Q: What does r2SCAN give for a (100)-oriented surface of tetragonal dimanganese arsenide (Mn2As) in P4/nmm, tetragonal (top layer Mn2As, then Mn2As)?
A: The Mn magnetic moment (topmost sites, within atomic spheres) is 4.10 μB.

Task: estimate the r2SCAN result for the phosphorus–silicon complex (PSi–SiN) in beta-silicon nitride (remark: P_Si–Si_N(0) can rearrange into a lower defect; P_Si–Si_N can rearrange into a lower defect).
Answer: metastable (+/0) defect level above the top of the valence band 0.68 eV